Simulation summary

At the r2SCAN level, Rb2CuCl3 (Pnma, No. 62) shows a bulk modulus of 21 GPa.
At the r2SCAN level, CrTe7O16 (P1) shows a bulk modulus of 34 GPa.
At the r²SCAN+rVV10 level, AuGaS2 (Ibam) shows a bulk modulus of 33 GPa.
According to r2SCAN, CaLuScZrS6 (C2) has a bulk modulus of 46 GPa.
According to r2SCAN, Ni2InSb (P-6m2) has a bulk modulus of 121 GPa.
According to r2SCAN, RbHf2NbN4 (P6_3mc, No. 186) has a bulk modulus of 163 GPa.
At the r2SCAN level, Ni2ZnSi (Fm-3m, No. 225) shows a bulk modulus of 199 GPa.
At the r2SCAN level, Ta2Fe3AlSb (Pnma, No. 62) shows a bulk modulus of 208 GPa.
According to r2SCAN, TaNbSi2Sb2 (P4mm, No. 99) has a bulk modulus of 145 GPa.
At the r²SCAN+rVV10 level, Cs4In3AlTe8 (Cc, No. 9) shows a bulk modulus of 19 GPa.
Measurements on TiN (Fm-3m) find a bulk modulus of 318 GPa (rock-salt). At the r2SCAN level, rock-salt titanium nitride shows a bulk modulus of 298 GPa.
According to r2SCAN, Ba2U2O7 (Fd-3m, No. 227) has a bulk modulus of 118 GPa.
At the r2SCAN level, Sr7H12Br2 (P-6, No. 174) shows a bulk modulus of 39 GPa.
According to r2SCAN, LiIrAsP (P63mc) has a bulk modulus of 132 GPa.
At the r2SCAN level, Sm2Zr2O5SeS (I4mm, No. 107) shows a bulk modulus of 128 GPa.
According to r2SCAN, MgZr3N (Pm-3m, No. 221) has a bulk modulus of 133 GPa.
At the r2SCAN level, La4NiS3 (P2/c, No. 13) shows a bulk modulus of 71 GPa.
As measured, Al2O3 (corundum, R-3c) has a bulk modulus of 257 GPa. According to r2SCAN, Al2O3 (P-1) has a bulk modulus of 201 GPa.
According to r²SCAN+U, Cu2ScO4 (C2/c, No. 15) has a bulk modulus of 185 GPa.
According to r2SCAN, PdAg3 (Cmmm, No. 65) has a bulk modulus of 122 GPa.
At the r²SCAN+rVV10 level, Li2AgAs (F-43m, No. 216) shows a bulk modulus of 61 GPa.
At the r2SCAN level, Nb5Ru3 (Im-3m, No. 229) shows a bulk modulus of 234 GPa.
At the r²SCAN+U+rVV10 level, LiCuO2 (R-3m, No. 166) shows a bulk modulus of 138 GPa.
According to r2SCAN, KTa7Nb2C9 (P4/mmm, No. 123) has a bulk modulus of 195 GPa.
At the r2SCAN level, Hf2Ti2Nb2CdB10O2 (P-6m2, No. 187) shows a bulk modulus of 162 GPa.
At the PBEsol level, Ba3BeO3(O2) (Pma2, No. 28) shows a bulk modulus of 62 GPa.
According to r2SCAN, Cu2AlBS4 (I-4, No. 82) has a bulk modulus of 103 GPa.
According to r²SCAN+U, Sr16Co7PtMo8O48 (P-1, No. 2) has a bulk modulus of 141 GPa.
According to r2SCAN, γ-calcium metaphosphate has a bulk modulus of 66 GPa.
According to r2SCAN, BaZrGe3O9 (P-6c2, No. 188) has a bulk modulus of 96 GPa.
At the r²SCAN+rVV10 level, CrICl (Pmmn, No. 59) shows a bulk modulus of 16 GPa.
According to r2SCAN, perovskite praseodymium gallate has a bulk modulus of 182 GPa.